| Formula | Symmetry | experiment | Functional | Formation energy from the elements [eV atom⁻¹] |
|---|---|---|---|---|
| TaSi2C3 | P3m1 | - | PBEsol | 0.00 |
| dibasic lead sulfate (Pb3SO6) | P21/m | formation enthalpy = -334.4 kcal/mol (298 K) | LDA | -1.52 |